First-principles data

At the DFT-r2SCAN level, the Sb-doped a-Ti₀.₃₃(Si,Ge)0.67/Si₀.₅Ge₀.₅ interface (sample 4, dopant on Si site 2 in layer 1, coordination 2 Ti + 2 Ge + 2 Si) shows a ΔV on dopant incorporation of 9.52 Å^3, a residual energy following removal of the dopant impurity of 0.00067 eV and an absolute value of the volume change that persists after the dopant is removed of 0.20 Å^3.
According to DFT-r2SCAN, B at void site 1 (no neighbors) in the film of an a-Ti₀.₅₀(Si,Ge)0.50/Si₀.₅Ge₀.₅ contact (wide sample 8) has a ΔV on dopant incorporation of 6.76 Å^3, a residual energy following removal of the dopant impurity of 0.00098 eV and an absolute value of the volume change that persists after the dopant is removed of 0.090 Å^3.